| Crystal | Symmetry | System | Theory | Remark | Energy of formation [eV] |
|---|---|---|---|---|---|
| ordered AlAs0.4Sb0.6 | I-4m2 | neutral Sb self-interstitial (Sb(i)), 30-atom supercell, referenced to the pure elements | DFT-PBEsol | - | 3.09 |
| Mg3As2 | P42/nmc | neutral As vacancy (V(As)) (site 2 of 3), Mg-rich environment, 40 atoms per supercell | rSCAN | doubtful: it includes the strain energy of another functional's geometry | 1.84 |
| ordered Ta0.5Nb0.5Al3 | C2/m | neutral Nb-on-Al antisite (Nb(Al)) (next to 8 Al, 3 Nb and 1 Ta), 24-atom supercell, referenced to the pure elements | PET-OMat-S (machine-learned potential) | - | 1.37 |
| Ga3AsSb2 | Imm2 | neutral As-on-Ga antisite (next to 2 As and 2 Sb), 30-atom cell, from the pure elements | DFT-PBE | - | 1.37 |
| InScO3 | R-3 | neutral Sc vacancy (V(Sc)), 40-atom supercell, referenced to the pure elements | DFT-r2SCAN | - | 14.24 |
| SnSi2CGe2 | P3m1 | neutral Si-on-Ge antisite (next to 4 Si), 24-atom cell, from the pure elements | PW91 | doubtful: it includes the strain energy of another functional's geometry | -0.16 |
| CaPdPb | P-62m | neutral Ca-on-Pd antisite (next to 6 Ca and 3 Pb), 27-atom cell, from the pure elements | DFT-PBE | doubtful: it includes the strain energy of another functional's geometry | 2.11 |
| Sc5Ta5Ge6 | Pm | neutral Ta vacancy (site 1 of 4), 32-atom cell, from the pure elements | r2SCAN+D3(BJ) | doubtful: it includes the strain energy of another functional's geometry | 2.09 |